DFT results

1. the gas-phase dissociation Ga(iPr)2⁻ → Ga(iPr) + iPr⁻: ωB97M-V//ωB97X-D3(BJ) (remark: not checked against measurements) dissociation energy at 0 K 2.45 eV
2. protolytic elimination of H2 from GeH4 + HCOOH to form GeH3OCHO in the gas phase: transition-state theory with Eckart tunneling on ωB97M-V//ωB97X-D3(BJ) (remark: this method missed its lab check on rates) log10 of the rate constant in cm³ molecule⁻¹ s⁻¹ (100 °C, high-pressure limit) -34.8, log10 of the rate constant in cm³ molecule⁻¹ s⁻¹ (200 °C, high-pressure limit) -30.1, log10 of the rate constant in cm³ molecule⁻¹ s⁻¹ (300 °C, high-pressure limit) -27.1, log10 of the rate constant in cm³ molecule⁻¹ s⁻¹ (400 °C, high-pressure limit) -24.9
3. hcp Ru(10-13) with a flat, clean surface, cut with its top layer 0.20 Å above the next, primitive surface cell: LAK + Boltzmann transport (remark: the same calculation in r2SCAN missed its lab check) diffuseness 1 - p of electron scattering (share of drift momentum lost, 0 if specular) 0.608, added resistivity times thickness per surface of a thick film (averaged over current directions) 5.82 μΩ cm nm, added resistivity times thickness per surface of a thick film (current along [1-210]) 3.17 μΩ cm nm, added resistivity times thickness per surface of a thick film (current along [30-3-2]) 8.47 μΩ cm nm, diffuseness 1 - p of electron scattering (share of drift momentum lost, 0 if specular) (before relaxation) 0.637, added resistivity times thickness per surface of a thick film (if it were fully diffuse) 9.57 μΩ cm nm
4. gas-phase dissociation VCl3(SMe)⁺ → VCl3 + SMe⁺: ωB97M-V//ωB97X-D3(BJ) (remark: not checked against measurements) dissociation energy at 0 K 2.26 eV
5. gaseous RuCl2(CO)⁻, anion of: carbonyldichlororuthenium: ωB97M-V//ωB97X-D3(BJ) ground-state spin multiplicity 2
6. OH-terminated amorphous Ta2O5 (4.7 OH nm⁻²), HfCl4 adsorbed on a full inhibitor layer of bis(dimethylamino)dimethylsilane (bound by SiMe2(NMe2)2 + H* → SiC4H12N* + C2H7N; 3.1 per nm²), cell footprint 1.27 nm²: transition-state theory on r²SCAN+rVV10 (remark: not checked against measurements; one patch of a glass that a learned potential made; the slab has a lower form; with estimated vibrations) log10 of the rate constant of molecular desorption in s⁻¹ (150 °C) 12.6
7. Gd,Ti-codoped polar orthorhombic (Pca2_1) HfO2 with Gd on 12.5% and Ti on 6.25% of the cation sites and compensating vacancies on 3.12% of the O sites, zero external stress, single Hf26Gd4Ti2O62 SQS cell, lowest-lying free (unconstrained) switching path found, 32-f.u. cell: HSE06 on r²SCAN+rVV10 geometries (remark: not checked against measurements; the polar phase is strongly distorted) switching barrier 50.3 meV per formula unit
8. low-density amorphous InGaZnO4 (5.53 g/cm³), O atom (bonded to 3 In and 1 Zn; 3.86 Å from the defect) at interstitial H (charge -1; as a hydroxyl; nearest metals In at 2.6 Å, Ga at 2.6 Å, Ga at 3.1 Å, In at 3.3 Å and Ga at 3.4 Å): r2SCAN (remark: such values missed their lab check; a learned potential made the glass; metals trap two of the electrons, and in HSE06 such forms are almost never as stable as charge +1) quadrupole coupling C_Q of ¹⁷O 3.65 MHz, field-gradient asymmetry η 0.44
9. an O vacancy in amorphous Ga-Zn oxide (Ga:Zn = 1:5), 150-atom sample no. 2: HSE06 (remark: a learned potential made the glass; not checked against measurements; the RPA puts such levels lower in energy; corrected for the glass's own relaxation) transition level below conduction band (+2/0, between each charge's most stable site) 0.15 eV
10. gaseous HfOF2, name: difluorooxohafnium: ωB97X-D3(BJ) zero-point energy 0.166 eV
11. cubic Rh (rhodium metal) [Fm-3m, no. 225], freestanding nanowire (growth direction [110], diameter 0.81 nm), periodic cell of 10 atoms, current parallel to the wire, at 300 K: RPBE on rescaled r²SCAN geometries (remark: not checked against measurements; functionals differ widely on its moments) ballistic conductance (Fermi level shifted by -0.2 eV) 12.4 G₀, ballistic conductance (Fermi level shifted by -0.1 eV) 11.3 G₀, ballistic conductance (Fermi level shifted by +0.1 eV) 10.0 G₀, ballistic conductance (Fermi level shifted by +0.2 eV) 10.5 G₀
12. rutile stannic oxide [P42/mnm, no. 136], substitutional Fe on the Sn site, charge +1, spin 3/2, about D2h symmetry, nucleus: Sn with 6 O at 2.05 to 2.15 Å, 3.72 Å from the atom with the most spin, mean of 4 alike: r²SCAN on HSE06 geometries (remark: the ground state is unsure; the isotropic part lacks core polarization) isotropic ¹¹⁹Sn hyperfine coupling a -14.4 MHz, axial ¹¹⁹Sn hyperfine coupling b (A∥ = a + 2b) -0.73 MHz